Formula; Symmetry; Functional; Debye temperature from elastic constants [K]; measured
In₄IrPtSr₂; Amm2; DFT (PBEsol); 213.7; -
β-Ga2Se3; Cc; r2SCAN meta-GGA; 241.6; -
LuSb₂Te₂Y₃; Cm; PET-OMAD-S (machine-learned potential); 202.4; -
Pt2CuB; P-3m1; r2SCAN meta-GGA; 237.5; -
FrCs3Cl4; Cmmm; HSE06 hybrid DFT; 123.2; -
AuPtSr₂; P4/mmm; DFT (PBEsol); 181.0; -
Cu₂TiZr; P4mm; HSE06 hybrid DFT; 388.0; -
FLaTe; P6₃/mmc; DFT (PBEsol); 286.8; -
TiAg3; P63/mmc; SevenNet-l3i5 (machine-learned potential); 220.6; -
BaCu2; P6/mmm; HSEsol; 205.9; -
ScAgS2; P-421m; DFT (PBEsol); 349.2; -
AlHfIn₂; I4̄m2; HSE06 hybrid DFT; 315.8; -
Sc2SbAs; R-3m; DFT (PBEsol); 339.2; -
HfNb₂O₈Sr; C2/m; DFT (PBEsol); 304.7; -
BaCuScSe₃; P2₁/m; DFT (PBEsol); 267.8; -
CuMg₃Rh₂; Cmmm; HSEsol; 415.4; -
AgGaLaNi; R3m; DFT (PBEsol); 230.4; -
HfMoRhZr; F4̄3m; DFT (PBEsol); 339.8; -
Pt₃Sc₂Ta; Immm; DFT (PBEsol); 259.3; -
HfYZr₂; P4/mmm; DFT (PBEsol); 250.8; -
GeSi₅Sn₂; Cmm2; PET-OMAD-S (machine-learned potential); 338.6; -
B₄VZr₂; Immm; DFT (PBEsol); 742.3; -
Cd₂InLiS₄; I4̄2m; HISS; 251.3; -
Sn3PbS8; R-3; DFT (PBEsol); 122.3; -
AgMg₂Y; F4̄3m; DFT (PBEsol); 277.7; -
NiTeW; P3m1; r2SCAN+rVV10; 246.0; -
Ge3Si6C; Cm; DFT (PBEsol); 530.2; -
Al₅InP₆; C222; GFN1-xTB (tight binding); 414.9; -
C₂NbSc; R3̄m; DFT (PBEsol); 792.3; -
AlPdPt₂; Fmmm; DFT (PBEsol); 299.8; -
MgAl2SiO6; R-3; DFT (PBEsol); 952.5; -
hafnium(III) nitride; P6₃/mmc; r2SCAN meta-GGA; 519.9; HfN (Fm-3m): Debye temperature = 421 K (calorimetric)